{"formula": "slab of hexagonal wurtzite AlN(0001) in contact on both sides with the (0001) surface of short-circuited ruthenium electrodes", "case": "8 cation planes thick, hcp Ru strained to fit the film, abrupt single-domain model, with 1 N added for each outermost cation at its top interface, polarized toward the top interface", "xc": "PBEsol on r²SCAN+rVV10 geometries", "remark": "the same calculation in HSE06 missed its lab check", "electron SBH at the interface on the tail side of the polarization vector [eV]": 2.60, "n-type SBH (polarization into the interface) [eV]": 2.71, "Schottky barrier for holes ΦBp (P away from the contact) [eV]": 1.62, "hole Schottky barrier height with polarization pointing toward the interface [eV]": 1.51}
{"formula": "Cu₂Al₃", "sg": "P3̄m1", "case": "randomly located aluminum vacancy defects (V_Al), 6.0 defects per 100 lattice sites, i.e. 10% of the Al sublattice", "xc": "r²SCAN on PBEsol geometries", "electronic density of states at the Fermi energy, N(EF) [states/(eV atom)]": 0.21}
{"formula": "a-In–Ga–Zn–O with cation ratio In:Ga:Zn = 2:1:2", "case": "O atom (bonded to 2 In and 2 Zn; 2.63 Å from the defect) at an O vacancy with one H 2.3 Å away (charge -1; as H on metal; the missing O was bonded to 2 In and 1 Zn; the metals nearest to the vacant site are In at 1.6 Å, In at 1.8 Å, Zn at 2.3 Å, Zn at 2.8 Å and Zn at 3.3 Å)", "xc": "LAK on r²SCAN geometries", "remark": "such values missed their lab check; a learned potential made the glass; metals trap two of the electrons, and in HSE06 such forms are almost never as stable as charge +1", "oxygen-17 quadrupolar coupling C_Q [MHz]": 1.42}
{"formula": "gaseous Zr(iPr)Cl3", "case": "name: trichloro(isopropyl)zirconium", "xc": "binary-encounter-Bethe (BEB) theory on G0W0 levels//ωB97X-D3(BJ)", "remark": "not checked against measurements", "maximum of the total ionization cross section σ_ion(E) for electron collisions [Å²]": 23.4, "energy of the electron-impact ionisation cross-section maximum [eV]": 70}
{"formula": "Pt-segregated Mo(110)/TiN(001) coincidence interface", "case": "substituting at the most open Mo lattice site, areal density one solute per 0.84 nm², 12:10 cell matching, rotation angle 26.2°, TiN in-plane strains of -1.9% and -4.1%", "xc": "r2SCAN", "remark": "not checked against measurements; an idealized interface, with no sites tried inside the TiN", "E_seg vs. substitutional solute in bulk Mo (E_seg < 0: segregation favored) [eV]": -0.98}
{"formula": "near-interface V_W in a-HfO₂/1L WSe₂", "case": "3.2 Å into the monolayer WSe2 from interface 1, at a site bonded to 6 Se, Fermi level at the VBM of monolayer WSe2, against bcc W", "xc": "HISS", "remark": "one site in one model; the defect moves or rebonds away from this site; a hybrid's energy for a metal is a doubtful reference; not checked against measurements", "defect formation energy in charge state +2 [eV]": 4.55}
{"formula": "a-InGaO (In:Ga = 2:1)", "case": "O atom (bonded to 2 In and 1 Ga; 3.70 Å from the defect) at interstitial H (charge +1; as a hydroxyl; nearest metals Ga at 2.4 Å, In at 2.6 Å, Ga at 2.7 Å, In at 2.7 Å and Ga at 2.8 Å)", "xc": "HSE06 on r²SCAN geometries", "remark": "such values missed their lab check; a learned potential made the glass", "oxygen-17 quadrupolar coupling C_Q [MHz]": 6.20}
{"formula": "the reaction MoO2(acac)2* → MoO2(CH3C(O)CC(CH3)O)(acac)* + H* on Mo(110) precovered with 14.3 Al per nm²", "case": "1.75 nm² cell, acac: acetylacetonate", "xc": "harmonic transition-state theory on optB88-vdW//rev-vdW-DF2", "remark": "the same calculation in rev-vdW-DF2 missed its lab check on clean surfaces' barriers; the barrier may be too high, as the path starts above the reactants' lowest state; may be too fast, as any rise to the separated fragments isn't counted", "log10 of the rate constant of the forward reaction in s⁻¹ at 200 °C": 3.2, "log10 of the rate constant of the forward reaction in s⁻¹ at 300 °C": 5.0, "log10 of the rate constant of the forward reaction in s⁻¹ at 400 °C": 6.3, "log10 of the reactive uptake coefficient per gas-surface collision at T = 300 °C": 0.0}
{"formula": "Ag on Ti's site in amorphous TiB2", "case": "mean over sites", "xc": "RPBE on r²SCAN geometries", "remark": "not checked against measurements; a learned potential made the glass; sites were chosen for an easy hop of the host's atom", "jump barrier into an adjacent titanium vacancy [eV]": 0.72}
{"formula": "a-InZnO (In:Zn = 2:1)", "case": "O atom (bonded to 3 In and 1 Zn; 3.81 Å from the defect) at interstitial H (charge -1; as a hydroxyl; nearest metals Zn at 2.5 Å, Zn at 2.6 Å, Zn at 2.6 Å, In at 2.7 Å and In at 2.8 Å)", "xc": "r2SCAN", "remark": "not checked against measurements; a learned potential made the glass; it may ionize in a larger cell; metals trap two of the electrons, and in HSE06 such forms are almost never as stable as charge +1; without the cell's charged background, about 0.2 eV higher per unit of positive charge; with the core hole its sign may differ", "O 1s BE shift (initial state only) vs. mean O BE of the defect-free film [eV]": -0.01, "change in the atom's initial-state O 1s binding energy on introducing the defect [eV]": 0.02}
{"formula": "the reaction CH2N* → CH2* + N* on Sc/Si-terminated ScSi(010) (axes c < a < b)", "xc": "harmonic transition-state theory on optB88-vdW//rev-vdW-DF2", "remark": "the same calculation in rev-vdW-DF2 missed its lab check on barriers", "log10 of the rate constant of the forward reaction in s⁻¹ at 200 °C": 0.7, "log10 of the rate constant of the forward reaction in s⁻¹ at 300 °C": 2.8, "log10 of the rate constant of the forward reaction in s⁻¹ at 400 °C": 4.3, "log10 of the site-normalized backward rate constant in s⁻¹ at unit coverages, 300 °C": 3.7}
{"formula": "MoP(PF₃)₃* dissociation to Mo(PF₃)₃* and P* on the Mo/N termination of β-Mo₂N(001)", "xc": "rev-vdW-DF2", "remark": "this method missed its lab check; the program warned about an electronic state; no saddle was found on the path", "top of the proposed energy profile, referenced to the adsorbed reactant [eV]": 0.20}